DFT-r2SCAN predicts that AuIn3Sr4 [P4/mmm] has an absorption of a small sphere in water (400 to 700 nm) of 34 μm²/μm³ and an absorption of a small sphere in water (700 to 1350 nm) of 6.3 μm²/μm³.
DFT-r2SCAN gives AuV7 [I4/mmm] an absorption of a small sphere in water (400 to 700 nm) of 11 μm²/μm³ and an absorption of a small sphere in water (700 to 1350 nm) of 3.4 μm²/μm³.
DFT-r2SCAN predicts that In3Pt12Zr [P4/mmm] has an absorption of a small sphere in water (400 to 700 nm) of 11 μm²/μm³ and an absorption of a small sphere in water (700 to 1350 nm) of 3.4 μm²/μm³.
DFT-r2SCAN predicts that AlMnTa6 [Pm-3] has an absorption of a small sphere in water (400 to 700 nm) of 13 μm²/μm³ and an absorption of a small sphere in water (700 to 1350 nm) of 3.0 μm²/μm³.
DFT-r2SCAN gives Al3PdZr2 [P63/mmc] an absorption of a small sphere in water (400 to 700 nm) of 17 μm²/μm³ and an absorption of a small sphere in water (700 to 1350 nm) of 5.7 μm²/μm³.
DFT-r2SCAN gives ScSn2Zn2 [Cmcm] an absorption of a small sphere in water (400 to 700 nm) of 9.4 μm²/μm³ and an absorption of a small sphere in water (700 to 1350 nm) of 3.6 μm²/μm³.
DFT-r2SCAN gives Cr4HfMo [F-43m] an absorption of a small sphere in water (400 to 700 nm) of 7.6 μm²/μm³ and an absorption of a small sphere in water (700 to 1350 nm) of 2.4 μm²/μm³.
DFT-r2SCAN predicts that BGa2Mg3Rh3 [P-62m] has an absorption of a small sphere in water (400 to 700 nm) of 13 μm²/μm³ and an absorption of a small sphere in water (700 to 1350 nm) of 4.8 μm²/μm³.
DFT-r2SCAN predicts that AgCu6 [Immm] has an absorption of a small sphere in water (400 to 700 nm) of 28 μm²/μm³ and an absorption of a small sphere in water (700 to 1350 nm) of 1.1 μm²/μm³.
DFT-r2SCAN gives FeGa12Y4 [Im-3m] an absorption of a small sphere in water (400 to 700 nm) of 12 μm²/μm³ and an absorption of a small sphere in water (700 to 1350 nm) of 3.7 μm²/μm³.
DFT-r2SCAN predicts that AgGaMg6 [I4/mmm] has an absorption of a small sphere in water (400 to 700 nm) of 5.6 μm²/μm³ and an absorption of a small sphere in water (700 to 1350 nm) of 1.8 μm²/μm³.
DFT-r2SCAN predicts that Pt2Rh3W3 [Pmmm] has an absorption of a small sphere in water (400 to 700 nm) of 8.4 μm²/μm³ and an absorption of a small sphere in water (700 to 1350 nm) of 2.6 μm²/μm³.